With transition-state theory on r2SCAN+rVV10, we obtain for diethyl sulfide adsorbed on OH-terminated amorphous SiO2 (4.1 OH nm⁻²) (A = 1.45 nm² per cell) (remark: not checked against measurements; one patch of a glass that a learned potential made; the slab has a lower form) a molecular desorption activation energy from the local Arrhenius slope at 250 °C of 0.85 eV, a base-10 logarithm of the Arrhenius A factor for non-dissociative desorption in s⁻¹ at 250 °C of 16.0, a 150 °C rate constant for desorption as the intact molecule, as log10(k/s⁻¹) of 5.8, a 250 °C rate constant for desorption as the intact molecule, as log10(k/s⁻¹) of 7.8, a 350 °C rate constant for desorption as the intact molecule, as log10(k/s⁻¹) of 9.1 and a 450 °C rate constant for desorption as the intact molecule, as log10(k/s⁻¹) of 10.0.